{"formula": "orthorhombic Li2TiTeO6", "sg": "Pnn2, #34", "xc": "r²SCAN+rVV10", "highest Γ-point phonon frequency without LO–TO splitting [cm-1]": 812, "absolute Raman efficiency of the dominant line in the 120–400 cm⁻¹ window [10⁻⁹ per cm and steradian]": 46.1, "total Raman scattering efficiency in the 120–400 cm⁻¹ range (excluding LO modes) [10⁻⁹ per cm and steradian]": 361.7, "Raman area ratio A_peak/A_total (strongest peak within 120–400 cm⁻¹ over full spectrum) [%]": 4}